compound; symmetry; case; functional; lowest Γ-point phonon frequency excluding acoustic modes (imaginary reported as negative) [cm-1]
SiO2; P6322, no. 182; +2.4% strain along the [0001] axis, no transverse cell relaxation; HSE06; 44.21
CaBiS2Br; C2/m; -; MACE-MPA-0 (machine-learned potential); 33.17